Simulation summary

We ran ωB97X-D3(BJ) on gaseous Cr(C6H6) (name: (benzene)chromium) and found that its Hirshfeld charge on the Cr atom is -0.18 e, its Hirshfeld charge on the benzene ligand is 0.18 e, its Hirshfeld spin population on the Cr atom is 5.72 and its Hirshfeld spin population on the benzene ligand is 0.28.
When gaseous Cr(CO)4(OH2)⁻ (doublet, anion of: aquatetracarbonylchromium) is calculated with ωB97X-D3(BJ), the Hirshfeld charge on the Cr atom is 0.12 e, the least positive Hirshfeld charge on one carbonyl ligand is -0.35 e, the most positive Hirshfeld charge on one carbonyl ligand is -0.29 e, the Hirshfeld charge on the aqua ligand is 0.11 e, the Hirshfeld spin population on the Cr atom is 0.49 and the lowest Hirshfeld spin population on one carbonyl ligand is 0.01.